Q: What does HSE06@PBE give for a free-standing 2D crystal of ordered Hf0.5Zr0.5SSe in Cm, monoclinic (3L)?
A: The calculated energy band gap is 1.3 eV.

Q: What does PBEsol give for neutral Li at an interstitial site (Li(i)) in ordered Ga0.75Al0.25N in P3m1, trigonal (biaxially strained by +3% in the (0001) plane, cell of 32 atoms)?
A: The calculated largest energy gap near the Fermi level is 1.923 eV and the calculated HOMO-LUMO gap is 0.000 eV.
In experiments on Ga0.75Al0.25N (alloy), the optical gap is 4.2 eV (film, nanostructure, 10 K, approximate absorption edge, waveguide layer in GaN quantum dot heterostructure, photoluminescence excitation).

Q: What does PBEsol give for the (100) ordered W0.4Mo0.6 surface in C2/m, monoclinic (film 6.4 angstroms in thickness)?
A: The density of states within about 0.2 eV of the Fermi energy is 1.044 states/eV per atom.

Q: What does PBEsol give for the (101) facet of LiMgN (lithium magnesium nitride) in P42/mmc, tetragonal (film 5.8 angstroms in thickness)?
A: The surface energy σ is 0.8 J/m^2.

Q: What does rVV10 give for the (010) surface of LiBi2 in Cmcm (22.9 Å film)?
A: The density of states within about 0.2 eV of the Fermi energy is 0.376 states/eV per atom.

Q: What does PBEsol give for Cr substituting for Cd in CdO in Fm-3m (25% Cr) (remark: doubtful: the moment doesn't fit the electron count, so bands are partly filled on this k-mesh)?
A: The net spin magnetisation per cell is 3.888 Bohr magnetons and the maximum site-projected spin moment is 3.419 Bohr magnetons.

Task: estimate the PBE+D3(BJ) result for Ge substituting for Ga (GeGa) in GaSb (gallium(III) antimonide) (1/16 substitution) (remark: doubtful: it includes the strain energy of another functional's geometry).
Answer: substitutional energy 1.0 eV

Task: estimate the r²SCAN result for W substituting for Ta (WTa) in Al6TaTi in P4/mmm, tetragonal (1/4 substitution).
Answer: lattice parameter a 3.815 Å, c 8.516 Å, average of the 12 shortest interatomic distances from the doping site 2.799 Å and change in average atomic volume -0.868 %